DFT results

PBEsol ΔSCF on r2SCAN+rVV10 geometries gives a surface Cu atom (bonded to 9 Cu, and to Cl of the adsorbate; level with the adsorbate-free surface's top heavy atom; one of 9 alike) beside reacted AsCl3 (split into As (on Cu) and 3 × Cl (on Cu)) on bare Cu(111) (coverage 1.14 per nm²) (remark: its lab check passed, but had no case like this; other products may be lower) a Cu 2p3/2 binding energy (referenced to the Fermi level, calibrated to one measured line) of 932.60 eV and a ΔBE(Cu 2p3/2) vs. the substrate peak of -0.21 eV.